DFT results

KMnRhCl6 (P312) by r2SCAN+U+rVV10 → energy of formation -1.41 eV per atom
Cu$_2$ZnSnSe$_2$S$_2$ (Fmm2) by r2SCAN → gap slope with pressure 32.0 meV/GPa, theoretical gap slope with log volume -2.24 eV, theoretical least direct gap slope with log volume -2.24 eV, hydrostatic bulk modulus 70.2 GPa
Cs3NdPm2S6 (C2/m) by r2SCAN+rVV10 → distance to the next valence band 0.00 eV
Ca$_3$Mg$_2$Cu$_4$ (C2/m) by r2SCAN → absorption of a small sphere in water (400 to 700 nm) 37 μm²/μm³, absorption of a small sphere in water (700 to 1350 nm) 3.8 μm²/μm³
C$_9$H$_{15}$NO$_2$ (P1) by r2SCAN+rVV10 → elastic constant (C44) 3.9 GPa, elastic constant (C55) 6.1 GPa, elastic constant (C66) 2.8 GPa, elastic constant (C14) -0.5 GPa, elastic constant (C15) 5.1 GPa, elastic constant (C16) -2.1 GPa
Nd2NiGa12 (P4/nbm) by r2SCAN → plasma frequency 3.90 eV, rms Fermi velocity 6.76 ×10⁵ m/s, resistivity times mean free path 26.1 ×10⁻¹⁶ Ω m², lowest plasma frequency 2.45 eV, highest plasma frequency 4.45 eV, resistivity times mean free path along best axis 20.9 ×10⁻¹⁶ Ω m²
VMnSi (P-62m) by r2SCAN → mean Bader charge (V) 0.97 e, mean Bader charge (Mn) 0.06 e, mean Bader charge (Si) -1.04 e
Ag5SbSe5 (C2/m) by r2SCAN → resistivity times mean free path along worst axis 42.4 ×10⁻¹⁶ Ω m²